{"formula": "Dy₂GeTaN₅", "sg": "Cmc2₁", "xc": "DFT-HSE06", "remark": "4f levels left out", "calculated energy gap [eV]": 1.09}
{"formula": "NiPd₂Te₆", "sg": "P3̄1m", "xc": "DFT-HSE06", "calculated energy gap [eV]": 0.00}